DFT results

* ZrSiO<sub>4</sub> (I4<sub>1</sub>/amd), Y–N defect pair (Y<sub>Zr</sub>–N<sub>O</sub>), q = 0, S = 1, approx. Cs point group: hybrid DFT (HSE06) net spin magnetization summed over all N sites 1.70 electrons, net spin magnetization summed over all O sites 0.31 electrons, net spin magnetization summed over all Si sites 0.00 electrons, net spin magnetization summed over all Y sites 0.01 electrons, net spin magnetization summed over all Zr sites -0.02 electrons
* sinoite (Si<sub>2</sub>N<sub>2</sub>O), Ni at the Si position (Ni<sub>Si</sub>), spin-3/2 center with charge -1 and roughly C1 symmetry: DD-PBE0 on HSE06 geometries net spin magnetization summed over all N sites 0.61 electrons, net spin magnetization summed over all Ni sites 2.13 electrons, net spin magnetization summed over all O sites 0.20 electrons, net spin magnetization summed over all Si sites 0.07 electrons
* cubic Y2O3 (Ia-3), N on O's site next to N on O's site, charge -1, spin 1/2, about C2 symmetry: PBEsol on HSE06 geometries (remark: this charge is never the stable one) net spin magnetization summed over all N sites 0.87 electrons, net spin magnetization summed over all O sites 0.08 electrons, net spin magnetization summed over all Y sites 0.04 electrons
* anatase (TiO<sub>2</sub>), N–N defect pair (N<sub>O</sub>–N<sub>O</sub>), net charge +1, electron spin 1/2, roughly Cs local symmetry: DD-PBE0 on HSE06 geometries (remark: this charge is never the stable one) net spin magnetization summed over all N sites 0.67 electrons, net spin magnetization summed over all O sites 0.08 electrons, net spin magnetization summed over all Ti sites 0.25 electrons
* β-Si<sub>3</sub>N<sub>4</sub> (P6<sub>3</sub>/m), Re at the Si position (Re<sub>Si</sub>), q = +1, S = 1, approx. Cs point group: DD-PBE0 on HSE06 geometries net spin magnetization summed over all N sites 0.54 electrons, net spin magnetization summed over all Re sites 1.34 electrons, net spin magnetization summed over all Si sites 0.11 electrons